DFT results

* HfIr2NiSi4 in Pm: PBE theoretical density 10.31 g/cc, mean distance to the closest neighbouring atom 2.389 Å, length of lattice vector a 5.007 Å, length of lattice vector b 3.760 Å, lattice constant c 6.372 Å, β (conventional cell) 99.92 °
* B2 TiPt in Pm-3m: PW91 mean density of states in a window of roughly ±0.2 eV centred on E_F 1.458 states/eV per atom
* SnPt2S2Te3Se, two-dimensional (2D) nanosheet, -1.2% uniaxial strain along a shortest lattice vector: PBEsol (remark: doubtful) hole effective mass m_h* harmonically averaged over directions 0.598 m0
* ordered In0.25Ga0.375Al0.375N in Pm, +2.25% shear strain between [001] and [010]: MACE-MPA-0 (machine-learned potential) energy relative to the unstrained structure 1.318 meV atom⁻¹, τ 1.525 GPa
* CSi7 in Pm: SCAN electronic DOS g(E_F) 0.052 states/eV per atom
* ordered AlSe0.5S0.5, two-dimensional (2D) nanosheet: PBEsol (remark: without LO-TO splitting) highest Γ-point phonon frequency 474 cm^-1
* ordered Na0.5Li0.5Cl0.5Br0.5 in R3m, -0.75% uniaxial strain along [0001]: MS2 calculated E_g 5.3 eV
* Au2PbSnTe4 in I-4: PBEsol (remark: without LO-TO splitting) highest Γ-point phonon frequency 157 cm^-1